Q: What does ωB97M-V//r2SCAN+rVV10 give for the reaction Hf* + 4 F* + 2 SiCl4(g) → Hf vacancy + HfF2Cl2(g) + 2 SiFCl3(g) at a top Hf atom (originally bonded to 6 F) on HfF4 (100) surface (1.52 nm^2 surface supercell) (remark: r2SCAN+rVV10 missed its lab check on which materials etch)?
A: The energy of the overall reaction per atom removed is 3.01 eV.

Q: What does HSE06-D3(BJ)//r2SCAN+rVV10 give for the reaction Sn* + 4 F* + 3 CH3SH(g) → Sn vacancy + SnF(SCH3)3(g) + 3 HF(g) at a top Sn atom (originally bonded to 6 F) on SnF4(001) (1.65 nm² cell) (remark: r2SCAN+rVV10 missed its lab check on which materials etch)?
A: The energy of the overall reaction per atom removed is 3.12 eV.